Simulation summary

trigonal BiBrPo (P3m1, No. 156), sheet, 1L
functional: r2SCAN+D3(BJ)
remark: doubtful
ionization energy: 5.52 eV

BaSr2Ga2Si2, (010) film, about 12 Å thick (on the ordered crystal's own axes), with La for the outermost Ba
functional: DFT (PBEsol)
work function: 3.51 eV